First-principles data

formula & case & method & remark & result \\
\hline
α-cristobalite SiO$_2$(101) surface with 4.9 single silanol groups per nm² & band of the torsion of OH bonded to Si (one mode per cell) at the reacting site after the step Ge-O-H* + Hf(NMe2)4 → Ge-O-Hf(NMe2)3* + HNMe2 (earlier: GeCl4 binds at O-H and loses Cl as HCl, then H2O replaces the grafted group's Cl with OH, releasing HCl (three times)), 1.6 nm² cell & PBEsol & not checked against measurements; the product may have lower forms; rough, from few k-points & IR band intensity per simulation cell (sum over both field directions parallel to the surface) 18 km/mol \\
Mo(110) with no preadsorbed species & band of the twist of CH2 bonded to C and Ru (mixed with the rock of CH2 bonded to C and Ru; the higher in wavenumber of 2 such; one mode per cell) at the reacting site after the step Ru(dmbd)(CO)3 → Ru(dmbd)(CO)2* + CO* (dmbd = 2,3-dimethylbutadiene), 1.1 nm² cell & PBEsol & not checked against measurements; the product may have lower forms & infrared intensity per cell for polarization perpendicular to the surface 0.1 km/mol \\
(0001) surface of β-Si$_3$N$_4$ bearing 6.0 NH$_2$ and 6.0 NH per square nanometer & band of the scissor of NH2 bonded to Si (the lower in wavenumber of 2 such; one mode per cell) at the reacting site after the step N-H* + N-Hf(NH2)3* → (N)2Hf(NH2)2* + NH3 (earlier: HfCl4 binds at N-H and loses Cl as HCl, then NH3 replaces the grafted group's Cl with NH2, releasing HCl (three times)), 1.5 nm² cell & rev-vdW-DF2 & not checked against measurements; the product may have lower forms & infrared intensity per cell for polarization perpendicular to the surface 21 km/mol \\
H/Si(001)-(2×1) (fully covered apart from the reacting sites) & band of the antisymmetric Ge-H stretch of GeH3 bonded to Si (2 modes per cell) at the reacting site after the step Ge2H6(g) → GeH3* + GeH3* (at the two atoms of one dimer (bare Si and bare Sn)), 2.4 nm² cell & r2SCAN+rVV10 & not checked against measurements; the product may have lower forms & infrared intensity per cell for polarization perpendicular to the surface 17 km/mol \\